| Formula | Case | Method | Shortest adsorbate-to-substrate N–Rh bond distance [Å] | r_max(N–H), adsorbate-internal bonds [Å] |
|---|---|---|---|---|
| NH2(ads) on C-precovered Rh(111) with an C areal density of 4.0 × 10^14 cm⁻² | 1.01 nm² surface supercell | rev-vdW-DF2 | 2.06 | 1.03 |